DFT results

[optB88-vdW//rev-vdW-DF2] H loss from adsorbed CH3CH(CH3)OH to give CH3C(CH3)OH* and H* on Ru(0001) after preadsorption of 1.9 C5H5 per nm², 1.59 nm² cell (remark: the same calculation in rev-vdW-DF2 missed its lab check on clean surfaces' barriers): activation barrier from the adsorbed reactant = 1.06 eV
[rev-vdW-DF2] surface step AlH3(N(CH3)3)* → N(CH3)3* + AlH3* on Cl-precovered Ir(111) (6.8 Cl per nm²), 1.03 nm² cell (remark: this method missed its lab check on clean surfaces' barriers; an adsorbed state may be short-lived; it may split as it lands; only an estimate, as no saddle converged): activation barrier from the adsorbed reactant = 1.99 eV
[optB88-vdW//rev-vdW-DF2] Rh(CH2CHCH)(CO)2* dissociation into Rh(CO)2* and CH2CHCH* on Rh(100) (remark: the same calculation in rev-vdW-DF2 missed its lab check): activation barrier from the adsorbed reactant = 0.20 eV